A native antimony interstitial in tetragonal ordered Ga₀.₅Al₀.₅Sb (space group I-42d) was studied in r2SCAN+rVV10 with HSE06 band edges, where its (+/0) level relative to the valence band maximum equals 0.54 eV, its (+/0) level's depth below the conduction band minimum equals 0.88 eV, its (0/-) level relative to the valence band maximum equals 0.58 eV and its (0/-) level's depth below the conduction band minimum equals 0.83 eV.